First-principles data

[B2GP-PLYP-D3(BJ)//ωB97X-D3(BJ)] the gas-phase ion-pair formation e⁻ + Mo(tBu)Cl5 → Mo(tBu)Cl4⁺ (as loosely held pieces) + Cl⁻ + e⁻ (remark: not checked against measurements; the neutral has a lower form): thermochemical threshold Eth(0 K) = 5.33 eV
[ωB97M-V//ωB97X-D3(BJ)] gas-phase formation of the bare Al⁺ ion via e⁻ + Al(OAc) → Al⁺ + OAc + 2e⁻ (remark: not checked against measurements): thermochemical threshold Eth(0 K) = 11.17 eV
[PBE0-D3(BJ)//ωB97X-D3(BJ)] gas-phase dissociative ionization e⁻ + SiCl(OMe) → SiCl⁺ + OCH3 + 2 e⁻ (remark: not checked against measurements): thermochemical threshold Eth(0 K) = 12.00 eV
[r2SCAN-D4//ωB97X-D3(BJ)] gas-phase dissociative ionization e⁻ + Mo(NtBu) → Mo⁺ + NtBu + 2 e⁻ (remark: not checked against measurements; a ground state's spin is unsure): thermochemical threshold Eth(0 K) = 10.34 eV
[r2SCAN-D4//ωB97X-D3(BJ)] gas-phase dissociative ionization e⁻ + MoOCl(NMe2) → MoCl(NMe2)⁺ + O + 2 e⁻ (remark: not checked against measurements; a ground state's spin is unsure): thermochemical threshold Eth(0 K) = 13.43 eV
[ωB97M-V//ωB97X-D3(BJ)] gas-phase dissociative ionization e⁻ + Ti(C5Me5)(OMe)3 → Ti(C5Me5)(OMe)2 + OCH3⁺ (rearranged) + 2 e⁻ (remark: not checked against measurements): thermochemical threshold Eth(0 K) = 10.68 eV
[r2SCAN-D4//ωB97X-D3(BJ)] gas-phase dissociative ionization e⁻ + AlCl2(NHtBu) → AlCl2⁺ + NHtBu + 2 e⁻ (remark: not checked against measurements): thermochemical threshold Eth(0 K) = 11.97 eV
[B2GP-PLYP-D3(BJ)//ωB97X-D3(BJ)] the gas-phase dissociative electron attachment e⁻ + Mg(NEtMe)(OH) → Mg(NEtMe)⁻ + OH (remark: not checked against measurements): thermochemical threshold Eth(0 K) = 3.64 eV
[r2SCAN-D4//ωB97X-D3(BJ)] process TeO2(g) + e⁻ → TeO(g) + O⁺(g) + 2e⁻ (remark: not checked against measurements): thermochemical threshold Eth(0 K) = 17.45 eV
[B2GP-PLYP-D3(BJ)//ωB97X-D3(BJ)] NH2⁺ + HfCl(NH2) + 2e⁻ fragmentation channel of gas-phase HfCl(NH2)2 under electron impact (remark: not checked against measurements; the spin-orbit correction may lower a closed shell slightly too much): thermochemical threshold Eth(0 K) = 15.51 eV
[r2SCAN-D4//ωB97X-D3(BJ)] reaction SnOI2(g) + e⁻ → SnI2(g) + O⁻(g) (remark: not checked against measurements): thermochemical threshold Eth(0 K) = 1.23 eV
[ωB97M-V//ωB97X-D3(BJ)] the gas-phase dissociative ionization e⁻ + TeOCl → TeO⁺ + Cl + 2 e⁻ (remark: not checked against measurements): thermochemical threshold Eth(0 K) = 11.89 eV
[PBE0-D3(BJ)//ωB97X-D3(BJ)] the gas-phase ion-pair formation e⁻ + PH2Cl → PHCl⁺ + H⁻ + e⁻ (remark: not checked against measurements): thermochemical threshold Eth(0 K) = 11.74 eV
[B2GP-PLYP-D3(BJ)//ωB97X-D3(BJ)] gas-phase dissociative ionization e⁻ + Si(OMe)3(OPh) → Si(OMe)3 + OPh⁺ + 2 e⁻ (remark: not checked against measurements): thermochemical threshold Eth(0 K) = 13.14 eV
[r2SCAN-D4//ωB97X-D3(BJ)] the gas-phase dissociative electron attachment e⁻ + Nb(NMe2)3 → Nb(NMe2)2⁻ + NMe2 (remark: not checked against measurements): thermochemical threshold Eth(0 K) = 3.04 eV
[PBE0-D3(BJ)//ωB97X-D3(BJ)] gas-phase ion-pair formation e⁻ + SiH2(OEt) → SiH(OEt)⁺ + H⁻ + e⁻ (remark: not checked against measurements): thermochemical threshold Eth(0 K) = 9.95 eV
[B2GP-PLYP-D3(BJ)//ωB97X-D3(BJ)] gas-phase dissociative ionization e⁻ + tmeda → CH2NMe2⁺ + CH2NMe2 + 2 e⁻, parent molecule: tetramethylethylenediamine (remark: this method's mean absolute error is over its lab check's limit): thermochemical threshold Eth(0 K) = 8.36 eV
[CCSD(T)//ωB97X-D3(BJ)] dissociative attachment process e + WF2Cl → Cl + WF2⁻ in the gas phase (remark: not checked against measurements; a ground state's spin is unsure): thermochemical threshold Eth(0 K) = 2.82 eV
[r2SCAN-D4//ωB97X-D3(BJ)] process MoCl3(NH2)(g) + e⁻ → MoCl2(NH2)(g) + Cl⁺(g) + 2e⁻ (remark: not checked against measurements): thermochemical threshold Eth(0 K) = 16.61 eV
[B2GP-PLYP-D3(BJ)//ωB97X-D3(BJ)] CO⁺ + Ru(C4H6)(CO) + 2e⁻ fragmentation channel of gas-phase Ru(C4H6)(CO)2 under electron impact, ligand: butadiene (remark: not checked against measurements): thermochemical threshold Eth(0 K) = 16.07 eV
[B2GP-PLYP-D3(BJ)//ωB97X-D3(BJ)] gas-phase ion-pair formation e⁻ + Cu(acac)(NH3) → Cu(NH3)⁺ + acac⁻ + e⁻, acac: acetylacetonato (remark: not checked against measurements): thermochemical threshold Eth(0 K) = 7.19 eV
[PBE0-D3(BJ)//ωB97X-D3(BJ)] gas-phase dissociative ionization e⁻ + SiH3(CH2Ph) → SiH2(CH2Ph) + H⁺ + 2 e⁻ (remark: not checked against measurements): thermochemical threshold Eth(0 K) = 17.34 eV
[PBE0-D3(BJ)//ωB97X-D3(BJ)] the gas-phase dissociative ionization e⁻ + SnMe4 → SnMe3 + CH3⁺ + 2 e⁻ (remark: not checked against measurements): thermochemical threshold Eth(0 K) = 12.89 eV
[r2SCAN-D4//ωB97X-D3(BJ)] process WHF(g) + e⁻ → WF(g) + H⁺(g) + 2e⁻ (remark: not checked against measurements): thermochemical threshold Eth(0 K) = 16.66 eV
[ωB97M-V//ωB97X-D3(BJ)] gas-phase dissociative ionization e⁻ + SbMe2(iPr) → SbMe(iPr) + CH3⁺ + 2 e⁻ (remark: not checked against measurements): thermochemical threshold Eth(0 K) = 12.28 eV
[B2GP-PLYP-D3(BJ)//ωB97X-D3(BJ)] dissociative attachment process e + MnBr(CO)2 → Br + Mn(CO)2⁻ in the gas phase (remark: not checked against measurements; spin-contaminated; a ground state's spin is unsure): thermochemical threshold Eth(0 K) = 3.06 eV
[CCSD(T)//ωB97X-D3(BJ)] dissociative attachment process e + VOCl2 → O + VCl2⁻ in the gas phase (remark: not checked against measurements; some of this molecule's thresholds have a large triples correction): thermochemical threshold Eth(0 K) = 4.65 eV
[B2GP-PLYP-D3(BJ)//ωB97X-D3(BJ)] neutral loss of NH2 on electron ionization of gaseous GeCl(NH2)2 (products: GeCl(NH2)⁺ + NH2 + 2 e⁻) (remark: not checked against measurements): thermochemical threshold Eth(0 K) = 10.89 eV
[r2SCAN-D4//ωB97X-D3(BJ)] gas-phase dissociative ionization e⁻ + Zn(OH)(acac) → Zn(OH) + acac⁺ (rearranged) + 2 e⁻, acac: acetylacetonato (remark: not checked against measurements): thermochemical threshold Eth(0 K) = 12.43 eV
[PBE0-D3(BJ)//ωB97X-D3(BJ)] gas-phase dissociative ionization e⁻ + TaCl5(py) → TaCl5⁺ + pyridine + 2 e⁻, py: pyridine (remark: not checked against measurements): thermochemical threshold Eth(0 K) = 11.38 eV
[r2SCAN-D4//ωB97X-D3(BJ)] the gas-phase dissociative electron attachment e⁻ + FeI2(CO)3 → FeI(CO)3⁻ + I (remark: not checked against measurements; a ground state's spin is unsure): thermochemical threshold Eth(0 K) = -1.65 eV
[CCSD(T)//ωB97X-D3(BJ)] the gas-phase ion-pair formation e⁻ + AlH2(iPr) → AlH2⁻ + iPr⁺ + e⁻ (remark: not checked against measurements): thermochemical threshold Eth(0 K) = 9.35 eV